First-principles data

We ran r2SCAN on r2SCAN+rVV10 geometries on a surface Hf atom (bonded to 5 O, and to O of the adsorbate; 1.1 Å below the adsorbate-free surface's top heavy atom; one of 2 alike) beside intact adsorbed RuO4 on bare monoclinic-phase HfO2 (001) substrate (adsorbed at a surface density of 0.95 × 10¹⁴ per cm²) (remark: the surface is metastable, as it has a lower form; a bond of the surface opens) and found that its Hf Bader charge (ground state) is 2.60 e, its Bader charge of Hf with the core hole (hole charge included) is 2.75 e and its range of initial-state Hf 4f7/2 core-level shifts among like atoms (max − min) is 0.22 eV.
We ran r2SCAN on r2SCAN+rVV10 geometries on a Hf atom (in C8H27HfN4; bonded to 4 N, and to O of the surface) of reacted Hf(NMe2)4 (turned into C8H27HfN4 (with H3 from the slab, on O)) on O/TiN(111) (1 ML in bulk-continuation N sites, 1/3 of the O present as OH) (adsorbed at a surface density of 0.62 × 10¹⁴ per cm²) (remark: an idealized termination; other products may be lower) and found that its Hf Bader charge (ground state) is 2.46 e, its Bader charge of Hf with the core hole (hole charge included) is 2.21 e and its adsorbate Bader electron gain in the core-hole state (overstates charge transfer) is 1.04.
When a Hf atom (in C10H10ClHf; bonded to Cl and 10 C, and to O of the surface) of reacted HfCp2Cl2 (split into C10H10ClHf (on O) and Cl (on Zr)) on surface-hydroxylated m-ZrO2(-111) (4.5 OH_br/nm²) (adsorbed at a surface density of 0.75 × 10¹⁴ per cm²) is calculated with r2SCAN on r2SCAN+rVV10 geometries (remark: other products may be lower), the Hf Bader charge (ground state) is 2.26 e, the Bader charge of Hf with the core hole (hole charge included) is 2.18 e and the adsorbate Bader electron gain in the core-hole state (overstates charge transfer) is 0.21.